Relaxed structures from a DFT study of interstitial Cu at the Cd core of the 30° Shockley partial in CdTe (F-43m)

They can include metastable forms and reference structures, such as a clean host or a free molecule. Learned potentials proposed many of the starting structures, and made any amorphous part.

The defect in the dipole's cell (Cd288CuTe288, charge -3), relaxed in r2SCAN:
577
Lattice="24.8616 -22.7179 1.0841 23.4425 22.7179 -1.3517 0 0 18.5481" pbc="T T T"
Cd 33.172 11.883 -0.664
Te 30.517 10.888 -0.554
Cd 17.083 11.748 -0.556
Te 27.886 7.088 -0.469
Cd 22.487 7.997 -0.459
Cd 30.544 8.058 -0.543
Te 22.477 10.841 -0.489
Cd 25.151 11.803 -0.49
Te 17.126 14.604 -0.548
Te 25.171 14.643 -0.454
Cd 19.811 15.551 -0.464
Cd 27.845 15.619 -0.5
Cd 27.972 4.252 -0.378
Te 19.882 18.398 -0.37
Te 27.893 18.453 -0.408
Cd 22.565 19.375 -0.355
Cd 25.525 0.468 -0.163
Cd 17.454 0.376 -0.062
Te 20.358 -4.249 0.125
Cd 23.02 -3.311 0.051
Cd 31.11 -3.333 0.09
Te 36.635 -4.213 0.185
Te 17.765 -8.03 0.35
Cd 36.603 -7.079 0.31
Cd 15.047 -3.247 0.349
Cd 12.415 -7.069 0.62
Cd 39.333 -3.292 0.644
Te 9.734 -8.019 0.737
Te 12.4 -4.273 0.696
Cd 7.128 -3.27 0.857
Te 47.591 -0.496 0.871
Cd 44.936 0.454 0.939
Te 39.44 -0.467 1.002
Te 7.227 -0.438 0.968
Cd 4.59 0.509 1.097
Te 4.856 3.341 1.338
Cd 7.58 4.261 1.34
Cd 39.839 4.351 1.307
Te 7.644 7.111 1.44
Te 39.911 7.163 1.432
Te 37.146 3.521 1.527
Cd 10.364 7.985 1.548
Te 13.114 3.179 1.612
Cd 34.518 8.149 1.633
Te 34.523 10.963 1.647
Cd 13.066 11.79 1.633
Te 15.758 7.03 1.726
Cd 15.775 4.167 1.775
Te 31.894 7.107 1.77
Cd 18.439 7.967 1.812
Cd 26.528 8.029 1.848
Te 18.444 10.821 1.769
Te 26.502 10.867 1.826
Cd 21.121 11.773 1.827
Cd 29.17 11.838 1.768
Te 29.178 14.669 1.811
Te 21.267 3.298 1.923
Te 29.326 3.298 1.943
Cd 31.975 4.274 1.876
Te 23.859 7.077 1.865
Te 21.153 14.62 1.857
Cd 23.83 15.586 1.867
Cd 26.571 19.406 1.918
Te 34.802 -0.517 2.042
Cd 13.597 0.313 1.989
Cd 23.935 4.237 1.951
Te 23.89 18.428 1.959
Cd 29.535 0.466 2.132
Te 26.876 -0.487 2.163
Cd 21.515 0.472 2.161
Te 18.875 -0.485 2.253
Te 24.383 -4.256 2.373
Te 32.49 -4.274 2.418
Cd 27.057 -3.321 2.357
Cd 35.18 -3.329 2.448
Cd 24.335 -18.453 2.474
Te 24.447 -15.614 2.54
Cd 27.136 -14.661 2.506
Te 27.164 -11.819 2.523
Cd 29.854 -10.886 2.534
Te 21.781 -8.03 2.544
Te 29.845 -8.04 2.483
Cd 24.455 -7.089 2.48
Cd 32.537 -7.124 2.536
Cd 19.012 -3.307 2.45
Cd 37.27 0.756 2.525
Te 21.644 -19.426 2.566
Cd 19.144 -14.623 2.628
Te 35.24 -11.869 2.613
Cd 21.815 -10.859 2.573
Te 37.945 -8.062 2.642
Te 16.372 -4.282 2.634
Te 19.138 -11.802 2.674
Cd 16.42 -7.092 2.678
Cd 40.643 -7.164 2.849
Cd 13.768 -10.845 2.857
Te 13.752 -8.032 2.921
Te 40.713 -4.314 2.927
Cd 43.414 -3.377 3.042
Cd 11.121 -3.27 3.04
Cd 8.404 -7.063 3.062
Te 8.437 -4.244 3.155
Te 43.626 -0.535 3.248
Te 11.184 -0.465 3.324
Cd 40.919 0.26 3.34
Cd 8.572 0.543 3.267
Te 3.261 -0.468 3.408
Cd 0.608 0.48 3.47
Te 40.977 3.167 3.652
Te 8.938 3.351 3.665
Cd 38.568 8.126 3.751
Cu 38.258 2.747 3.929
Cd 11.711 4.181 3.859
Te 11.693 7.045 3.89
Te 35.882 7.252 3.942
Cd 35.924 4.454 3.976
Cd 14.393 7.952 4.041
Te 14.403 10.821 3.966
Cd 33.17 11.894 3.972
Te 17.21 3.28 4.137
Te 19.816 7.063 4.144
Cd 30.546 8.063 4.088
Te 22.478 10.848 4.149
Te 30.517 10.893 4.081
Cd 17.089 11.752 4.084
Cd 25.152 11.807 4.146
Te 17.125 14.605 4.091
Cd 27.846 15.62 4.136
Te 33.352 3.28 4.152
Cd 19.881 4.218 4.231
Cd 27.967 4.252 4.249
Te 27.887 7.089 4.165
Cd 22.492 8.005 4.18
Te 25.171 14.646 4.181
Cd 19.809 15.552 4.179
Te 27.894 18.454 4.225
Te 25.308 3.3 4.279
Te 19.879 18.399 4.281
Cd 22.562 19.375 4.288
Cd 33.528 0.417 4.405
Te 14.902 -0.498 4.501
Te 22.877 -0.479 4.488
Te 30.864 -0.499 4.471
Cd 25.531 0.471 4.472
Cd 17.526 0.472 4.574
Cd 28.382 -18.438 4.743
Te 28.422 -4.264 4.685
Cd 23.03 -3.309 4.689
Cd 31.106 -3.331 4.717
Te 25.684 -19.401 4.772
Te 28.475 -15.595 4.82
Cd 31.178 -14.665 4.846
Cd 25.816 -10.88 4.841
Te 25.802 -8.04 4.801
Cd 28.485 -7.104 4.796
Te 20.372 -4.258 4.768
Te 36.647 -4.197 4.796
Cd 20.286 -18.467 4.879
Te 20.419 -15.635 4.946
Cd 23.109 -14.675 4.861
Te 23.136 -11.834 4.888
Te 31.208 -11.815 4.855
Cd 33.912 -10.907 4.932
Te 33.92 -8.044 4.861
Cd 20.436 -7.082 4.866
Cd 36.602 -7.065 4.937
Cd 15.027 -3.275 4.949
Cd 17.801 -10.856 5.003
Te 17.772 -8.038 4.99
Te 15.12 -11.776 5.164
Cd 12.417 -7.077 5.257
Cd 39.383 -3.444 5.283
Cd 37.359 0.683 5.313
Te 9.732 -8.009 5.375
Te 12.394 -4.27 5.354
Cd 7.131 -3.276 5.484
Te 47.589 -0.497 5.519
Te 7.242 -0.442 5.591
Cd 44.925 0.438 5.59
Cd 4.603 0.51 5.73
Te 39.81 -0.667 5.786
Cd 12.487 0.312 5.822
Te 4.865 3.342 5.969
Cd 7.594 4.256 5.996
Cd 39.862 4.379 6.034
Te 7.649 7.107 6.084
Te 39.919 7.182 6.053
Te 13.027 3.172 6.179
Cd 10.374 7.964 6.23
Te 37.211 3.465 6.349
Cd 34.514 8.162 6.256
Te 34.523 10.973 6.283
Cd 13.058 11.794 6.269
Cd 15.741 4.074 6.432
Cd 31.978 4.274 6.419
Te 15.734 6.966 6.368
Te 31.895 7.109 6.4
Te 18.433 10.801 6.409
Cd 29.17 11.836 6.404
Te 29.175 14.666 6.447
Te 23.862 7.079 6.501
Cd 18.405 7.942 6.452
Cd 26.53 8.031 6.48
Te 26.502 10.868 6.462
Cd 21.11 11.761 6.466
Te 21.152 14.61 6.496
Cd 23.828 15.581 6.504
Te 21.274 3.299 6.565
Te 29.328 3.303 6.569
Cd 23.94 4.24 6.587
Te 23.895 18.424 6.597
Cd 26.575 19.406 6.555
Te 35.067 -0.41 6.686
Te 26.875 -0.484 6.805
Cd 21.524 0.471 6.793
Cd 29.53 0.472 6.774
Te 18.885 -0.477 6.884
Te 24.388 -4.252 7.014
Te 32.529 -4.234 7.038
Cd 27.062 -3.318 6.994
Cd 35.209 -3.245 7.041
Cd 24.334 -18.452 7.081
Cd 27.136 -14.654 7.137
Te 29.862 -8.021 7.117
Cd 24.458 -7.086 7.117
Cd 18.996 -3.304 7.07
Te 21.645 -19.435 7.158
Te 24.448 -15.613 7.171
Te 27.17 -11.81 7.157
Cd 21.82 -10.855 7.211
Cd 29.86 -10.869 7.166
Te 21.785 -8.026 7.184
Cd 32.555 -7.09 7.161
Cd 19.16 -14.618 7.283
Te 35.24 -11.883 7.261
Te 19.143 -11.798 7.316
Te 37.94 -8.059 7.275
Cd 16.421 -7.075 7.305
Te 16.359 -4.27 7.261
Cd 13.769 -10.839 7.493
Cd 40.651 -7.214 7.514
Te 13.755 -8.027 7.56
Te 40.722 -4.368 7.62
Cd 8.399 -7.064 7.704
Cd 43.403 -3.383 7.692
Cd 11.081 -3.211 7.671
Te 8.421 -4.248 7.794
Te 43.676 -0.541 7.945
Cd 8.637 0.439 7.904
Te 3.27 -0.468 8.04
Cd 41.062 0.487 8.043
Cd 0.618 0.484 8.108
Te 11.228 -0.477 8.152
Te 8.92 3.29 8.312
Te 41.185 3.315 8.286
Cd 38.597 8.13 8.385
Cd 11.695 4.039 8.52
Te 11.702 6.95 8.543
Cd 35.816 4.514 8.64
Te 35.889 7.294 8.578
Te 14.396 10.811 8.597
Cd 33.169 11.888 8.612
Cd 14.373 7.941 8.664
Cd 30.544 8.058 8.719
Te 30.515 10.889 8.717
Cd 17.087 11.731 8.729
Te 17.196 3.228 8.782
Te 33.283 3.33 8.782
Te 19.81 7.051 8.776
Te 27.884 7.093 8.801
Cd 22.485 7.998 8.813
Te 22.476 10.842 8.785
Cd 25.149 11.804 8.781
Te 17.134 14.585 8.754
Te 25.171 14.644 8.818
Cd 19.815 15.545 8.819
Cd 27.844 15.62 8.772
Cd 33.583 0.507 8.947
Te 25.311 3.302 8.914
Cd 19.851 4.202 8.859
Cd 27.97 4.259 8.874
Te 19.888 18.393 8.922
Te 27.894 18.453 8.865
Cd 22.573 19.367 8.928
Te 14.864 -0.555 8.968
Te 22.871 -0.477 9.13
Te 30.934 -0.483 9.078
Cd 25.524 0.472 9.11
Cd 17.45 0.377 9.212
Te 28.443 -4.247 9.319
Cd 23.023 -3.308 9.324
Cd 31.13 -3.324 9.338
Te 25.678 -19.395 9.392
Cd 28.377 -18.439 9.368
Te 25.817 -8.024 9.436
Cd 28.5 -7.09 9.429
Te 20.36 -4.247 9.398
Te 36.619 -4.186 9.42
Cd 20.413 -18.438 9.514
Te 28.472 -15.594 9.452
Cd 31.17 -14.657 9.477
Cd 23.146 -14.645 9.501
Te 23.155 -11.81 9.526
Te 31.207 -11.807 9.488
Cd 25.836 -10.863 9.478
Te 33.917 -8.025 9.493
Cd 20.432 -7.071 9.502
Te 20.468 -15.605 9.588
Cd 33.907 -10.886 9.559
Cd 17.801 -10.844 9.639
Te 17.767 -8.027 9.623
Cd 36.604 -7.061 9.57
Cd 15.046 -3.245 9.622
Te 15.122 -11.772 9.8
Cd 12.414 -7.068 9.895
Cd 39.325 -3.4 9.899
Te 9.733 -8.015 10.011
Te 12.398 -4.271 9.969
Cd 7.128 -3.268 10.129
Te 47.627 -0.506 10.17
Te 7.228 -0.436 10.241
Te 39.625 -0.53 10.301
Cd 44.986 0.465 10.264
Cd 4.591 0.512 10.372
Te 4.853 3.346 10.603
Cd 7.577 4.264 10.61
Cd 39.954 4.373 10.612
Te 7.645 7.115 10.71
Te 39.922 7.183 10.696
Cd 37.239 0.762 10.758
Cd 10.364 7.99 10.82
Te 13.112 3.18 10.887
Te 37.25 3.523 10.883
Cd 34.519 8.162 10.916
Te 34.522 10.972 10.926
Cd 13.066 11.8 10.902
Te 15.757 7.031 11.001
Te 31.892 7.121 11.041
Cd 29.168 11.839 11.038
Cd 15.773 4.168 11.05
Cd 31.937 4.291 11.093
Te 23.856 7.078 11.137
Cd 18.44 7.964 11.091
Cd 26.524 8.032 11.117
Te 18.446 10.817 11.056
Te 26.501 10.869 11.098
Cd 21.124 11.769 11.105
Te 21.159 14.616 11.138
Te 29.178 14.67 11.083
Cd 23.836 15.581 11.145
Te 21.264 3.299 11.194
Te 29.306 3.298 11.205
Cd 23.931 4.239 11.217
Te 23.899 18.422 11.241
Cd 26.578 19.405 11.195
Cd 13.598 0.314 11.266
Te 26.894 -0.483 11.427
Te 34.864 -0.497 11.358
Cd 21.511 0.473 11.433
Cd 29.556 0.468 11.377
Te 18.872 -0.485 11.526
Te 24.391 -4.249 11.645
Cd 27.065 -3.317 11.626
Cd 24.392 -18.441 11.737
Te 32.506 -4.252 11.684
Cd 35.207 -3.355 11.719
Cd 19.011 -3.307 11.723
Te 21.713 -19.417 11.822
Te 24.467 -15.602 11.813
Cd 27.153 -14.649 11.778
Te 27.175 -11.807 11.797
Cd 21.82 -10.851 11.846
Cd 29.865 -10.872 11.807
Te 21.786 -8.022 11.816
Te 29.856 -8.026 11.756
Cd 24.461 -7.083 11.751
Cd 32.548 -7.109 11.806
Cd 19.165 -14.616 11.912
Te 35.241 -11.862 11.884
Te 19.144 -11.795 11.949
Te 37.943 -8.048 11.908
Te 16.372 -4.281 11.907
Cd 16.42 -7.091 11.951
Cd 13.769 -10.843 12.132
Cd 40.642 -7.158 12.137
Te 13.752 -8.031 12.195
Te 40.699 -4.297 12.228
Cd 8.402 -7.058 12.335
Cd 43.407 -3.372 12.319
Cd 11.121 -3.268 12.315
Te 8.436 -4.24 12.428
Te 43.599 -0.521 12.546
Cd 8.574 0.547 12.54
Te 11.185 -0.463 12.6
Cd 40.976 0.503 12.625
Te 3.279 -0.47 12.691
Cd 0.632 0.485 12.766
Te 41.172 3.322 12.928
Te 8.936 3.355 12.937
Cd 38.579 8.118 13.028
Cd 11.709 4.185 13.132
Cd 35.859 4.407 13.218
Te 11.694 7.049 13.162
Te 35.892 7.215 13.204
Te 14.403 10.828 13.236
Cd 33.162 11.905 13.245
Cd 14.393 7.958 13.314
Te 17.21 3.279 13.411
Te 33.278 3.329 13.424
Te 19.817 7.06 13.422
Te 27.879 7.092 13.436
Cd 30.534 8.068 13.357
Te 22.481 10.844 13.425
Te 30.512 10.898 13.353
Cd 17.087 11.764 13.364
Cd 25.155 11.804 13.422
Te 17.122 14.62 13.377
Cd 27.85 15.618 13.411
Te 25.296 3.298 13.547
Cd 19.883 4.215 13.507
Cd 27.95 4.257 13.513
Cd 22.493 8.001 13.456
Te 25.176 14.643 13.458
Cd 19.811 15.557 13.454
Te 27.899 18.452 13.502
Te 19.878 18.405 13.554
Cd 22.567 19.374 13.563
Te 30.871 -0.501 13.727
Cd 25.531 0.469 13.731
Cd 33.492 0.514 13.664
Te 14.903 -0.498 13.777
Te 22.876 -0.481 13.756
Cd 17.527 0.472 13.849
Cd 28.4 -18.434 14.019
Te 20.372 -4.258 14.04
Te 28.427 -4.256 13.958
Cd 23.03 -3.31 13.96
Cd 31.115 -3.339 13.989
Te 25.705 -19.396 14.052
Cd 20.413 -18.439 14.147
Te 28.484 -15.591 14.095
Cd 31.185 -14.662 14.12
Cd 23.141 -14.646 14.136
Te 31.211 -11.812 14.129
Cd 25.831 -10.866 14.114
Te 25.808 -8.028 14.074
Te 33.917 -8.04 14.136
Cd 20.434 -7.083 14.138
Cd 28.491 -7.097 14.068
Te 36.624 -4.203 14.088
Te 20.463 -15.606 14.223
Te 23.15 -11.811 14.162
Cd 33.915 -10.905 14.205
Cd 36.604 -7.081 14.215
Cd 15.028 -3.275 14.224
Cd 17.798 -10.858 14.276
Te 17.77 -8.04 14.263
Te 15.117 -11.784 14.437
Cd 12.418 -7.076 14.532
Cd 39.33 -3.378 14.55
Te 9.73 -8.001 14.648
Te 12.394 -4.27 14.628
Cd 7.135 -3.275 14.76
Te 47.579 -0.497 14.795
Te 39.6 -0.51 14.93
Te 7.252 -0.441 14.868
Cd 44.924 0.464 14.877
Cd 4.616 0.513 15.012
Cd 12.488 0.313 15.098
Te 4.868 3.345 15.253
Cd 7.597 4.257 15.273
Cd 39.942 4.367 15.268
Te 39.917 7.178 15.335
Te 7.652 7.109 15.359
Cd 37.227 0.76 15.537
Te 13.026 3.175 15.452
Te 37.235 3.523 15.537
Cd 10.376 7.967 15.505
Cd 34.516 8.166 15.508
Te 34.521 10.975 15.546
Cd 13.062 11.797 15.544
Te 15.734 6.968 15.64
Cd 15.741 4.075 15.706
Cd 31.918 4.299 15.732
Te 31.888 7.127 15.671
Cd 18.405 7.943 15.727
Te 18.435 10.803 15.682
Te 26.503 10.865 15.739
Cd 21.112 11.761 15.74
Cd 29.17 11.834 15.682
Te 29.176 14.665 15.724
Te 21.276 3.296 15.84
Te 29.291 3.296 15.838
Te 23.863 7.075 15.777
Cd 26.531 8.028 15.76
Te 21.154 14.61 15.767
Cd 23.831 15.58 15.779
Cd 26.578 19.405 15.829
Cd 23.942 4.236 15.866
Te 23.898 18.423 15.871
Te 34.839 -0.517 15.999
Cd 29.513 0.465 16.033
Te 26.861 -0.49 16.068
Cd 21.528 0.467 16.066
Te 18.887 -0.479 16.157
Te 24.383 -4.254 16.287
Te 32.496 -4.258 16.328
Cd 18.996 -3.306 16.343
Cd 27.058 -3.323 16.269
Cd 24.38 -18.443 16.375
Te 24.461 -15.605 16.449
Cd 27.147 -14.651 16.414
Te 27.171 -11.81 16.433
Cd 29.86 -10.876 16.442
Te 29.851 -8.03 16.393
Cd 24.455 -7.088 16.391
Cd 32.543 -7.114 16.444
Cd 35.2 -3.375 16.389
Te 21.7 -19.42 16.461
Cd 19.16 -14.619 16.548
Te 35.243 -11.879 16.535
Cd 21.817 -10.854 16.485
Te 21.781 -8.026 16.458
Te 16.359 -4.271 16.535
Te 19.141 -11.798 16.589
Te 37.942 -8.055 16.553
Cd 16.421 -7.077 16.579
Cd 13.77 -10.843 16.768
Te 13.756 -8.03 16.833
Cd 40.636 -7.147 16.776
Te 40.685 -4.289 16.876
Cd 11.084 -3.21 16.947
Cd 8.399 -7.063 16.982
Cd 43.392 -3.372 16.956
Te 8.423 -4.247 17.071
Te 43.573 -0.522 17.177
Cd 8.643 0.439 17.184
Te 3.27 -0.469 17.313
Cd 40.936 0.466 17.322
Te 11.233 -0.477 17.43
Cd 0.619 0.485 17.377
Te 8.922 3.29 17.589
Te 41.161 3.301 17.57
Cd 38.591 8.12 17.673
Cd 11.697 4.04 17.794
Cd 35.775 4.512 17.788
Te 11.703 6.951 17.818
Te 35.878 7.294 17.828
Cd 14.375 7.942 17.938
Te 14.397 10.812 17.871
Te 19.812 7.05 18.049
Te 17.198 3.228 18.055
Te 33.25 3.334 18.053
Cd 19.853 4.2 18.134
Te 14.868 -0.556 18.241
Te 25.312 3.298 18.194
Cd 33.489 0.518 18.295
Te 22.87 -0.48 18.404
Te 30.858 -0.499 18.359
Te 28.424 -4.26 18.597
Te 25.68 -19.397 18.699
Cd 28.379 -18.44 18.656
Te 28.471 -15.596 18.732
Te 25.806 -8.032 18.711
Cd 28.489 -7.101 18.707
Cd 20.389 -18.443 18.781
Cd 23.136 -14.651 18.772
Cd 31.17 -14.662 18.754
Te 23.147 -11.816 18.799
Te 31.205 -11.813 18.765
Cd 25.828 -10.87 18.752
Cd 33.906 -10.895 18.836
Te 33.914 -8.037 18.772
Cd 20.43 -7.074 18.778
Te 20.457 -15.61 18.858
Cd 17.797 -10.848 18.912
Te 15.119 -11.78 19.075
